Calculated properties

tetragonal GaLiSe4Zn2(110) surface [I-42m, tetragonal]; r²SCAN+rVV10 (remark: from the mean of two faces 0.5 eV apart); electron affinity (semilocal DFT) 3.86 eV; VBM depth below vacuum (semi-local functional) 6.11 eV
chalcopyrite lithium gallium telluride(110) surface; r²SCAN+rVV10 (remark: about 0.4 eV less on a face of like energy); electron affinity (semilocal DFT) 3.64 eV; VBM depth below vacuum (semi-local functional) 5.67 eV
tetragonal Al2GeMgN4(110) surface [I-42m, tetragonal]; DFT (r2SCAN) (remark: from the mean of two faces 0.8 eV apart); electron affinity (semilocal DFT) 2.17 eV; VBM depth below vacuum (semi-local functional) 6.15 eV
YAlN2 [Pna21], (100) surface; DFT (r2SCAN); electron affinity (semilocal DFT) 0.80 eV; VBM depth below vacuum (semi-local functional) 3.57 eV
orthorhombic C2CaO6Sr(010) surface [Pmc21, orthorhombic]; r²SCAN+rVV10 (remark: a learned potential puts a cut that couldn't be used 0.13 J/m² lower); electron affinity (semilocal DFT) 0.95 eV; VBM depth below vacuum (semi-local functional) 6.40 eV
CuCd2GaTe4 [I-42m], (110) surface; r²SCAN+rVV10; electron affinity (semilocal DFT) 4.13 eV; VBM depth below vacuum (semi-local functional) 5.08 eV
tetragonal Cu2MgSiTe4(001) surface [I-42m, tetragonal]; r²SCAN+rVV10; electron affinity (semilocal DFT) 3.69 eV; VBM depth below vacuum (semi-local functional) 4.71 eV
orthorhombic BaNd2NiO5(010) surface [Immm, orthorhombic]; DFT (r2SCAN) (remark: about 0.9 eV less on a face of like energy; 4f levels left out); electron affinity (semilocal DFT) 2.80 eV; VBM depth below vacuum (semi-local functional) 4.83 eV
cubic BaSnO3 [Pm-3m], (100) surface; DFT (r2SCAN) (remark: from the mean of two faces 2.0 eV apart); electron affinity (semilocal DFT) 3.44 eV; VBM depth below vacuum (semi-local functional) 5.00 eV [expt.: BaSnO3 (Pm-3m): electron affinity = 3.91 eV, ionisation energy = 7.01 eV]
monoclinic lead phosphate(100) surface [C2/c, monoclinic]; DFT (r2SCAN); electron affinity (semilocal DFT) 1.89 eV; VBM depth below vacuum (semi-local functional) 5.71 eV
hexagonal GaInS3(10-10) surface [P61, hexagonal]; r²SCAN+rVV10 (remark: about 0.3 eV more on a face of like energy); electron affinity (semilocal DFT) 3.73 eV; VBM depth below vacuum (semi-local functional) 6.35 eV
Bi2S3 [Pnma], (100) surface; r²SCAN+rVV10; electron affinity (semilocal DFT) 4.25 eV; VBM depth below vacuum (semi-local functional) 5.76 eV
cubic thallium tantalum selenide(110) surface [I-43m, cubic]; r²SCAN+rVV10; electron affinity (semilocal DFT) 2.99 eV; VBM depth below vacuum (semi-local functional) 5.42 eV
monoclinic AlN3SiSr(100) surface [P21, monoclinic]; DFT (r2SCAN); electron affinity (semilocal DFT) -0.41 eV; VBM depth below vacuum (semi-local functional) 3.49 eV
cubic C3Sc4(100) surface [I-43d, cubic]; r²SCAN+rVV10; electron affinity (semilocal DFT) 2.53 eV; VBM depth below vacuum (semi-local functional) 3.06 eV
cubic AlAs8In7(110) surface [F-43m, cubic]; r²SCAN+rVV10; electron affinity (semilocal DFT) 4.75 eV; VBM depth below vacuum (semi-local functional) 5.15 eV